Computed values

The etch step (*O)TiF3 + H2O(g) → *OH + TiF3(OH)(g) (H2O breaking the last Ti-O back bond; once the site has reacted with 2 HF; Ti in place of the reacting Si atom; the site also has a dative bond to *OH) on α-cristobalite SiO2 cut along the (101) plane and hydroxylated to 4.9 Q³ Si–OH groups per nm² (cell area 1.63 nm²) was studied in RPBE//r2SCAN+rVV10 (remark: r2SCAN+rVV10 missed its lab check on barriers; a higher saddle may lie on the way; the saddle covers only a later part of the step; the saddle covers only part of the step), where its reverse barrier (from the adsorbed products) equals 1.10 eV.

Within rev-vdW-DF2//r2SCAN+rVV10, the ligand transfer O* + BF3 → O-BF2* + F*, which hands F to a top Zn atom (originally bonded to 3 O) on clean w-ZnO(10-10) (1.34 nm² supercell) (remark: not checked against measurements; a higher saddle may lie on the way; the saddle covers only part of the step) is found to have a reverse barrier of 0.12 eV.

The reaction SiH4(g) + NH2* → NH(SiH3)* + H2(g) (exchange with a surface group; the two bonds swap partners) at a surface Ga atom on otherwise hydrogen-covered GaN(0001) surface (3/4 ML H, with an H-terminated Ga neighbour, 1.05 nm² supercell) was studied in ωB97M-V//r2SCAN+rVV10 (remark: not checked against measurements; a higher saddle may lie on the way; the saddle covers only a later part of the step; the saddle covers only part of the step; the surface rearranged as it relaxed), where its reverse barrier (from the adsorbed products) equals 0.55 eV.

a onefold-coordinated O atom bonded to a single Hf near the interface of amorphous HfO2 on monolayer WS2 (1.4 Å into the amorphous HfO2 from interface 1, total charge 0, reaction: O-H → bare O + H on a nearby anion) was studied in r2SCAN+rVV10 (remark: one path at one site in one model; the end is hardly a minimum; not checked against measurements), where its reverse barrier equals 0.01 eV and its reaction energy (final less initial state) equals 0.68 eV.

Within rev-vdW-DF2//r2SCAN+rVV10, the etch step (*N)2(*NH)Hf(NH2) + HCl(g) → (*N)2(*NH)HfCl + NH3(g) (HCl replacing NH2; Hf in place of the reacting Si atom; the site also has a dative bond to *NH) on β-Si3N4(0001) with 6.0 NH2 and 6.0 NH per nm² (1.50 nm² cell) (remark: r2SCAN+rVV10 missed its lab check on barriers; a barrierless path may exist; a higher saddle may lie on the way; the saddle covers only a later part of the step; the saddle covers only part of the step; the saddle may be that of another motion) is found to have a reverse barrier (from the adsorbed products) of 0.30 eV.

The reaction BH3(g) → BH2* + H* (dissociative adsorption; BH2 goes to the B atom and H to the Ge atom) at the two atoms of one dimer (bare Ge and bare B) on bare Ge(001)-2×1 surface (2.56 nm² supercell) was studied in rev-vdW-DF2//r2SCAN+rVV10 (remark: r2SCAN+rVV10 missed its lab check on barriers; a higher saddle may lie on the way; a lower path may exist; the saddle covers only a later part of the step; the saddle covers only part of the step), where its reverse barrier equals 0.13 eV.

Within DFT (r2SCAN), O vacancy near the amorphous ZrO2/amorphous Al2O3 interface (1.9 Å into the amorphous Al2O3 from interface 1, total charge +2, reaction: H in the O vacancy + H on a nearby anion → the vacancy + H2) (remark: one path at one site in one model; an end point may not be fully relaxed; the products have a lower arrangement; not checked against measurements) is found to have a reverse barrier of 0.08 eV.

Within hybrid DFT (HSE06), a Si•(Si₂Ge) dangling bond near the SiO2/Si0.75Ge0.25(110) interface with the Si0.75Ge0.25 held to the Si in-plane lattice (0.8 Å into the Si0.75Ge0.25 from interface 2, total charge +1, reaction: Si-H + H on an anion → bare Si + H2) (remark: one path at one site in one model; the H2 is bound to the site; this method missed its lab check) is found to have a reverse barrier of 0.21 eV.

a dangling bond on a Ga atom back-bonded to two As and one O, near the interface between Al2O3 and In0.5Ga0.5As(001) terminated by cations (0.5 Å into the In0.5Ga0.5As from interface 1, the upper cation-terminated (001) face of In0.5Ga0.5As against Al2O3, total charge 0, reaction: among the atoms of Ga• + NH3, a step that breaks N-H and forms Ga-H and Al-O) was studied in HISS (remark: one path at one site in one model; a more direct path may be much lower; an end point may not be fully relaxed; the path dips below its end; the products have a lower arrangement; not checked against measurements), where its reverse barrier equals 0.34 eV.

a V_O defect in the vicinity of the interface between Al2O3 and the In-terminated (001) surface of InAs (0.4 Å into the amorphous Al2O3 from interface 1, the upper cation-terminated (001) face of InAs against Al2O3, total charge 0, reaction: the O vacancy + H2 → 2 H on its cations) was studied in r2SCAN+rVV10 (remark: one path at one site in one model; the H2 is bound to the site; an end point may not be fully relaxed; may include a change elsewhere in the stack; not checked against measurements), where its reverse barrier equals 0.90 eV.

a normal Hf-O bond in the near-interface region of HfO2 on GaAs(110) (1.8 Å into the amorphous HfO2 from interface 1, the upper (110) face of GaAs against HfO2, total charge 0, reaction: Hf-O + H2 → Hf-H + H-O) was studied in r2SCAN+rVV10 (remark: one path at one site in one model; the products have a lower arrangement; not checked against measurements), where its reverse barrier equals 0.28 eV.

The reaction CoCp2 → Co(C5H5)* + C5H5* (dissociative adsorption) on bare Al(111) (1.10 nm² cell) was studied in rev-vdW-DF2//r2SCAN+rVV10 (remark: r2SCAN+rVV10 missed its lab check on barriers; a higher saddle may lie on the way; the saddle covers only a later part of the step; the saddle covers only part of the step), where its reverse barrier equals 1.84 eV.

Within RPBE//r2SCAN+rVV10, the etch step (*Si)(*SiH)2SiF + HF(g) + HF(g) → (*SiH)2SiF2 + *SiH + HF(g) (HF breaking the Si-Si back bond, with a second HF as the proton's relay) on H-terminated Si(110) (one H per surface Si atom) (cell area 1.25 nm²) (remark: r2SCAN+rVV10 missed its lab check on barriers; the relay never takes the proton) is found to have a reverse barrier (from the adsorbed products) of 2.41 eV.

Within HISS, an N vacancy near the interface of Si3N4 on polar Al0.25Ga0.75N surfaces (5.8 Å into the Al0.25Ga0.75N from interface 2, the N face, (000-1), of Al0.25Ga0.75N against Si3N4, total charge +2, reaction: H in the N vacancy → the vacancy + H on a nearby anion) (remark: one path at one site in one model; the products have a lower arrangement; not checked against measurements) is found to have a reverse barrier of 0.85 eV and a reaction energy (final less initial state) of 1.65 eV.

The ligand transfer O* + MoF6 → O-MoF5* + F*, which hands F to a top Y atom (originally bonded to 5 O) on clean Y2O3(111) surface of the bixbyite phase (1.94 nm² supercell) was studied in RPBE//r2SCAN+rVV10 (remark: not checked against measurements; a higher saddle may lie on the way; its electronic state is in doubt; the barrier may be largely the molecule's release from another site), where its reverse barrier equals 0.84 eV.

Within hybrid DFT (HSE06), Si• with Ge, O and Si back bonds near the interface of HfO2/SiO2 on Si0.75Ge0.25(001) coherently strained to Si (0.6 Å into the Si0.75Ge0.25 from interface 1, the upper (001) face of Si0.75Ge0.25 against SiO2, total charge +1, reaction: Si-H → H in one of that atom's back bonds) (remark: one path at one site in one model; the end is hardly a minimum; this method missed its lab check) is found to have a reverse barrier of 0.02 eV.